Computed values

[optB88-vdW] cubic TaRu₃ (space group #221): formation energy = -0.21 eV/atom
[rev-vdW-DF2] orthorhombic TiSiC₂ (space group #25), on the lattice of PbSiC2 (remark: doubtful): mean Fermi velocity = 2.913 10⁵ m/s
[HSE06] rhombohedral LuCuO₂ (space group #166), -2.4% uniaxial strain along [1-100], other dimensions held: calculated smallest direct gap = 4.112 eV, energy relative to the unstrained cell = 6.074 meV/atom, uniaxial stress, positive in tension = -5.007 GPa
[HSE06] Na2Ba2UO2S4 (space group P-1) (remark: doubtful): mean electron effective mass = 3.76 m_e